Simulation summary

Within DD-RSH-CAM, a H interstitial defect in B-Ta2O5 is found to have a r_min(H–O), charge state q = +1 of 0.96 Å, a r_min(H–O), charge state q = 0 of 0.96 Å and a r_min(H–Ta), charge state q = -1 of 1.84 Å.